First-principles data

V11Ir (Immm) / DFT-r2SCAN / dip position in the reflection spectrum 430 nm / reflectivity at the dip wavelength 53 %
La5CS4 (I4/m) / DFT-r2SCAN / dip position in the reflection spectrum 540 nm / reflectivity at the dip wavelength 15 %
γ-Nb5Si3 / DFT-r2SCAN / dip position in the reflection spectrum 450 nm / reflectivity at the dip wavelength 49 %
Ca2MgPt3Si4 (P-4m2) / DFT-r2SCAN / dip position in the reflection spectrum 400 nm / reflectivity at the dip wavelength 31 %
Ba-Ga-Al compound Ba2Ga7Al (#115) / DFT-r2SCAN / dip position in the reflection spectrum 740 nm / reflectivity at the dip wavelength 54 %
Ca2CuZn3Al4 (P-4m2) / DFT-r2SCAN / dip position in the reflection spectrum 610 nm / reflectivity at the dip wavelength 50 %
SrCu3P2 (C2/m) / DFT-r2SCAN / dip position in the reflection spectrum 720 nm / reflectivity at the dip wavelength 39 %
Sc-Mg-Pd compound Sc4MgPd5 (#123) / DFT-r2SCAN / dip position in the reflection spectrum 420 nm / reflectivity at the dip wavelength 24 %
LaRhZn (P-62m) / DFT-r2SCAN / dip position in the reflection spectrum 630 nm / reflectivity at the dip wavelength 53 %
Hf-Ti-Ni compound HfTiNi (#63) / DFT-r2SCAN / dip position in the reflection spectrum 420 nm / reflectivity at the dip wavelength 47 %
Ba-Pd-Al compound Ba3Pd4Al7 (#12) / DFT-r2SCAN / dip position in the reflection spectrum 470 nm / reflectivity at the dip wavelength 40 %
ScZrFeRh (P4mm) / DFT-r2SCAN / dip position in the reflection spectrum 440 nm / reflectivity at the dip wavelength 46 %
titanium molybdenum silicide (Ti2MoSi2) (#127) / DFT-r2SCAN / dip position in the reflection spectrum 660 nm / reflectivity at the dip wavelength 50 %
lanthanum yttrium selenide (La5Y3Se8) (#166) / r2SCAN+rVV10 / dip position in the reflection spectrum 400 nm / reflectivity at the dip wavelength 7 %
strontium palladium platinum antimonide (Sr2PdPt4Sb3) (#115) / DFT-r2SCAN / dip position in the reflection spectrum 720 nm / reflectivity at the dip wavelength 45 %
La-V-Sn compound LaVSn3 (#194) / DFT-r2SCAN / dip position in the reflection spectrum 580 nm / reflectivity at the dip wavelength 57 %
Sr-Zn-Al compound SrZnAl (#62) / DFT-r2SCAN / dip position in the reflection spectrum 450 nm / reflectivity at the dip wavelength 51 %
Ca-Mg-Zn-Ga compound CaMgZnGa2 (#119) / DFT-r2SCAN / dip position in the reflection spectrum 410 nm / reflectivity at the dip wavelength 44 %
Na-Hg compound NaHg2 (#191) / DFT-r2SCAN / dip position in the reflection spectrum 490 nm / reflectivity at the dip wavelength 42 %
BaPdInSi2 (I4mm) / DFT-r2SCAN / dip position in the reflection spectrum 410 nm / reflectivity at the dip wavelength 45 %
Ba-In-Sn compound Ba2In3Sn2 (#12) / DFT-r2SCAN / dip position in the reflection spectrum 620 nm / reflectivity at the dip wavelength 55 %
titanium niobium carbide (TiNbC2) (#123) / DFT-r2SCAN / dip position in the reflection spectrum 690 nm / reflectivity at the dip wavelength 34 %
lutetium niobium oxide (Lu2Nb2O7) (#227) / DFT-r2SCAN / dip position in the reflection spectrum 510 nm / reflectivity at the dip wavelength 12 %
Er-Zn compound Er2Zn17 (#166) / DFT-r2SCAN / dip position in the reflection spectrum 600 nm / reflectivity at the dip wavelength 58 %